trigonal Zn2TeSe [No. 156] by r2SCAN meta-GGA (remark: signs depend on the cell's orientation) -> second-harmonic coefficient (d33) -47.7 pm/V, second-harmonic coefficient (d31) 11.0 pm/V, second-harmonic coefficient (d22) -10.3 pm/V